First-principles data

Crystal & Space group & Case & Theory & Remark & Calculated band gap [eV] & measured \\
\hline
NiAs-type CoSb & P6_3/mmc & - & HSE06 & - & 0.0 & - \\
W3Mo4 & C2/m & (110) surface, 8.6 Å film & PBEsol & - & 0.0 & - \\
Na3CrO4 & I-42m & (100) surface, 10.0 Å film & HSE06 & doubtful & 0.9 & - \\
Mn2Rh6B (111) & Fm-3m & 4.5 Å film & r2SCAN+rVV10 & - & 0.0 & - \\
Zn3P2O8 & P-1 & - & HSE06 & - & 5.3 & - \\
ramsdellite-type TiO2 & - & - & revPBE0 & - & 4.9 & TiO2 (tetragonal): band gap 3.1 eV \\
La5NS4 & R-3m & (11-20) surface, 7.9 Å film & HSE06 & - & 0.0 & - \\
Mn2Ga2Si (0001) & P-3m1 & 10.0 Å film & HSE06 & - & 0.0 & - \\
MgIn2P2 (10-10) & P6_3/mmc & 6.8 Å film & HSE06 & - & 0.0 & - \\
NaCl-type CuO & - & - & vdW-DF3-opt2 & - & 0.0 & - \\
WFe2Al (110) & P4/mmm & 8.1 Å film & HSE06 & - & 0.0 & - \\
CaZn2AlSi (100) & I-4m2 & 10.0 Å film & HSE06 & - & 0.0 & - \\
RuAl8 & - & (100) thin film, about 13 Å thick ({110} on the underlying cubic axes), with Ga for the outermost Al & HSE06 & - & 0.0 & - \\
MgAg8Sn2 (110) & C2/m & 3.9 Å film & PBEsol & - & 0.0 & - \\
Rb2AuCuTe2 & - & (100) thin film, about 8 Å thick (on the ordered crystal's own axes), with K for the outermost Rb & PBEsol & - & 1.3 & - \\
Sc3Zr2Co2 (001) & C2/m & 14.9 Å film & r2SCAN & - & 0.0 & - \\
CaN6 & Fddd & - & LDA & - & 3.4 & - \\
ordered ScPd4ZnIn0.5Ga1.5 & Immm & - & PBEsol & - & 0.0 & - \\
SrPtAl2 & R-3m & (11-20) surface, 10.8 Å film & HSE06 & - & 0.0 & - \\
NbFeP & Pnma & - & HSE06 & - & 0.0 & - \\
NaNiO2 & Pmmn & (010) surface, 9.0 Å film & HSE06 & - & 1.0 & - \\
TiNiGe2 (100) & P4/nmm & 11.0 Å film & PBEsol & - & 0.0 & - \\
SrAl2H2 & - & (11-20) thin film, about 14 Å thick, with Cl for the outermost H & HSE06 & - & 0.0 & - \\
GaBAs2 & P3m1 & - & mTASK & - & 0.8 & - \\